Computed values

We ran r2SCAN on Nb2Au4Cd3 (space group P-3m1) and found that its density is 13.07 g/cm³, its mean distance to the nearest neighbour is 2.842 Å, its lattice constant a is 4.663 Å, its lattice constant c is 8.842 Å and its mean distance from the Nb site to its 14 nearest neighbours is 3.075 Å.
When Ru2As3N (space group Pm) is calculated with r2SCAN, the density is 8.221 g/cm³, the mean distance to the nearest neighbour is 2.216 Å, the lattice constant a is 5.093 Å, the lattice constant b is 2.935 Å, the lattice constant c is 5.964 Å and the β of the conventional cell is 92.60 °.
We ran r2SCAN on monoclinic ordered Ti$_{2}$InSn$_{2.5}$Ge$_{0.5}$ (space group Cm) and found that its density is 7.381 g/cm³, its mean distance to the nearest neighbour is 2.850 Å, its lattice constant a is 7.972 Å, its lattice constant b is 8.134 Å, its lattice constant c is 7.804 Å and its β of the conventional cell is 104.8 °.
We ran rev-vdW-DF2 on rhombohedral HfOI$_{2}$ (space group R3m) and found that its density is 7.837 g/cm³, its mean distance to the nearest neighbour is 2.619 Å, its lattice constant a is 3.703 Å, its lattice constant c is 24.00 Å and its mean distance from the Hf site to its 3 nearest neighbours is 2.138 Å.
When tetragonal intermetallic Ta$_{3}$PdNi$_{2}$ (space group P4/mmm) is calculated with r2SCAN, the density is 14.42 g/cm³, the mean distance to the nearest neighbour is 2.693 Å, the lattice constant a is 2.764 Å, the lattice constant c is 11.56 Å and the mean distance from the Ni site to its 12 nearest neighbours is 2.713 Å.
When Ti3Co4Pt (space group R-3m) is calculated with r2SCAN, the density is 9.462 g/cm³, the mean distance to the nearest neighbour is 2.407 Å, the lattice constant a is 4.130 Å, the lattice constant c is 20.47 Å and the mean distance from the Pt site to its 14 nearest neighbours is 2.712 Å.
We ran PBEsol on monoclinic intermetallic Ti$_{2}$Fe$_{3}$Co$_{2}$ (space group Cm) (remark: doubtful) and found that its density is 7.615 g/cm³, its mean distance to the nearest neighbour is 2.427 Å, its lattice constant a is 16.46 Å, its lattice constant b is 4.005 Å, its lattice constant c is 2.538 Å and its β of the conventional cell is 96.60 °.
We ran r2SCAN on CaPdSi3 (space group Cmmm) and found that its density is 4.182 g/cm³, its mean distance to the nearest neighbour is 2.502 Å, its lattice constant a is 3.978 Å, its lattice constant b is 22.18 Å, its lattice constant c is 4.155 Å and its mean distance from the Pd site to its 5 nearest neighbours is 2.413 Å.
We ran PBEsol on rhombohedral KLuTe$_{2}$ (potassium lutetium telluride) (space group R$\bar{3}$m) and found that its density is 5.875 g/cm³, its mean distance to the nearest neighbour is 3.127 Å, its lattice constant a is 4.349 Å, its lattice constant c is 24.29 Å and its mean distance from the Lu site to its 6 nearest neighbours is 3.017 Å.
When hexagonal ScPd$_{2}$Sb (scandium palladium antimonide) (space group P6$_{3}$/mmc) is calculated with r2SCAN, the density is 8.463 g/cm³, the mean distance to the nearest neighbour is 2.746 Å, the lattice constant a is 4.453 Å, the lattice constant c is 8.674 Å and the shortest distance from Pd to another atom is 2.689 Å.
We ran HSE06 on triclinic ordered MgSe$_{0.25}$S$_{0.25}$Te$_{0.5}$ (space group P1) and found that its density is 3.354 g/cm³, its mean distance to the nearest neighbour is 2.570 Å, its lattice constant a is 7.464 Å, its lattice constant b is 7.484 Å and its lattice constant c is 8.690 Å.
We ran HSE06 on Ba4Si2N4Br2ICl (space group P1) and found that its density is 4.128 g/cm³, its mean distance to the nearest neighbour is 2.334 Å, its lattice constant a is 6.072 Å, its lattice constant b is 8.861 Å, its lattice constant c is 9.093 Å and its mean distance from the Si site to its 2 nearest neighbours is 1.603 Å.
We ran rev-vdW-DF2 on trigonal BiAs$_{2}$Te$_{3}$ (space group P$\bar{3}$m1) and found that its density is 7.022 g/cm³, its mean distance to the nearest neighbour is 2.928 Å, its lattice constant a is 4.184 Å, its lattice constant c is 23.14 Å and its mean distance from the As site to its first shell of neighbours is 2.863 Å.
We ran rVV10 on RuF2I2 (space group Cmmm) (remark: not the ground state) and found that its density is 6.096 g/cm³, its mean distance to the nearest neighbour is 2.261 Å, its lattice constant a is 7.130 Å, its lattice constant b is 7.521 Å, its lattice constant c is 3.992 Å and its mean distance from the I site to its 2 nearest neighbours is 2.708 Å.
When tetragonal intermetallic Fe$_{4}$Pt (space group I4/m) is calculated with PBEsol, the density is 11.48 g/cm³, the mean distance to the nearest neighbour is 2.476 Å, the lattice constant a is 6.521 Å, the lattice constant c is 2.848 Å and the mean distance from the Pt site to its 14 nearest neighbours is 2.694 Å.
We ran r2SCAN on trigonal intermetallic Ti$_{5}$Ru$_{3}$Ga$_{2}$ (space group P3m1) and found that its density is 7.282 g/cm³, its mean distance to the nearest neighbour is 2.629 Å, its lattice constant a is 2.936 Å, its lattice constant c is 20.83 Å and its mean distance from the Ru site to its 12 nearest neighbours is 2.770 Å.
We ran PBEsol on tetragonal intermetallic Mn$_{2}$CuGa (space group P4/mmm) and found that its density is 8.154 g/cm³, its mean distance to the nearest neighbour is 2.585 Å, its lattice constant a is 3.706 Å, its lattice constant c is 3.605 Å and its mean distance from the Cu site to its 12 nearest neighbours is 2.597 Å.
We ran r2SCAN on trigonal PbCdSnSe$_{3}$ (lead cadmium tin selenide) (space group P3m1) and found that its density is 7.044 g/cm³, its mean distance to the nearest neighbour is 2.948 Å, its lattice constant a is 4.224 Å, its lattice constant c is 10.30 Å and its mean distance from the Se site to its 6 nearest neighbours is 2.985 Å.
We ran PBEsol on tetragonal ordered MgAu$_{5}$Al$_{0.5}$Ga$_{0.5}$ (space group P$\bar{4}$m2) and found that its density is 14.06 g/cm³, its mean distance to the nearest neighbour is 2.758 Å, its lattice constant a is 6.807 Å, its lattice constant c is 5.392 Å and its mean distance from the Mg site to its 12 nearest neighbours is 3.113 Å.
We ran r2SCAN on Sc4GeSe3 (space group Cmmm) and found that its density is 4.904 g/cm³ and its mean distance to the nearest neighbour is 2.703 Å.
We ran r2SCAN on orthorhombic intermetallic Ta$_{2}$W$_{3}$Pb (space group Cmmm) and found that its density is 17.62 g/cm³, its mean distance to the nearest neighbour is 2.812 Å, its lattice constant a is 4.535 Å, its lattice constant b is 13.70 Å, its lattice constant c is 3.398 Å and its mean distance from the Pb site to its 14 nearest neighbours is 3.041 Å.
When orthorhombic intermetallic Rb$_{2}$AuBi (space group Cmcm) is calculated with PBEsol, the density is 6.272 g/cm³, the mean distance to the nearest neighbour is 3.147 Å, the lattice constant a is 11.14 Å, the lattice constant b is 7.900 Å, the lattice constant c is 6.942 Å and the mean distance from the Rb site to its 15 nearest neighbours is 4.061 Å.
When Li3NbSeTe3 (space group R3m) is calculated with PBEsol, the density is 3.615 g/cm³, the mean distance to the nearest neighbour is 2.536 Å, the lattice constant a is 8.822 Å, the lattice constant c is 11.77 Å and the mean distance from the Li site to its 6 nearest neighbours is 2.886 Å.
We ran r2SCAN on Ti4PbN2 (space group Cmcm) and found that its density is 7.434 g/cm³, its mean distance to the nearest neighbour is 2.208 Å, its lattice constant a is 3.246 Å, its lattice constant b is 10.68 Å, its lattice constant c is 11.00 Å and its mean distance from the Pb site to its 6 nearest neighbours is 2.789 Å.
We ran r2SCAN on rhombohedral intermetallic BaLi$_{2}$Ga (space group R$\bar{3}$m) and found that its density is 3.393 g/cm³, its mean distance to the nearest neighbour is 2.872 Å, its lattice constant a is 4.679 Å, its lattice constant c is 17.11 Å and its mean distance from the Li site to its 6 nearest neighbours is 2.785 Å.
When MgSc3Rh3Zn2 (space group Amm2) is calculated with r2SCAN, the density is 6.417 g/cm³, the mean distance to the nearest neighbour is 2.617 Å, the lattice constant a is 3.686 Å, the lattice constant b is 12.13 Å, the lattice constant c is 6.929 Å and the mean distance from the Sc site to its 11 nearest neighbours is 2.948 Å.
When trigonal BaOsSbO$_{6}$ (space group P312) is calculated with r2SCAN, the density is 6.427 g/cm³, the mean distance to the nearest neighbour is 2.062 Å, the lattice constant a is 5.311 Å, the lattice constant c is 5.769 Å and the mean distance from the Os site to its 6 nearest neighbours is 1.980 Å.
When AlAs (space group I4/mmm) is calculated with r2SCAN, the density is 4.651 g/cm³, the mean distance to the nearest neighbour is 2.626 Å, the lattice constant a is 3.715 Å, the lattice constant c is 5.273 Å and the mean distance from the Al site to its 6 nearest neighbours is 2.630 Å. As measured, AlAs (zincblende, F-43m) has a density of 3.76 g/cm³.
We ran r2SCAN on tetragonal La$_{2}$ScInN (lanthanum scandium indium nitride) (space group P4/mmm) and found that its density is 6.182 g/cm³, its mean distance to the nearest neighbour is 2.626 Å, its lattice constant a is 5.190 Å, its lattice constant c is 4.503 Å and its mean distance from the La site to its 2 nearest neighbours is 2.595 Å.
When tetragonal Mo$_{2}$V$_{2}$FeCoGa$_{2}$ (space group P$\bar{4}$m2) is calculated with PBEsol, the density is 8.690 g/cm³, the mean distance to the nearest neighbour is 2.556 Å, the lattice constant a is 4.200 Å, the lattice constant c is 5.937 Å and the mean distance from the V site to its 8 nearest neighbours is 2.572 Å.
When rhombohedral BeHg$_{2}$ZnTe$_{4}$ (beryllium mercury zinc telluride) (space group R3m) is calculated with PBEsol, the density is 6.888 g/cm³, the mean distance to the nearest neighbour is 2.623 Å, the lattice constant a is 4.363 Å, the lattice constant c is 43.25 Å and the mean distance from the Be site to its 4 nearest neighbours is 2.559 Å.
When ZrSe2 (space group R-3m) is calculated with r²SCAN+D3(BJ), the density is 5.261 g/cm³, the mean distance to the nearest neighbour is 2.690 Å, the lattice constant a is 3.789 Å, the lattice constant c is 18.98 Å and the mean distance from the Se site to its 3 nearest neighbours is 2.690 Å. As measured, ZrSe2 (hexagonal, P-3m1) has a density of 5.48 g/cm³.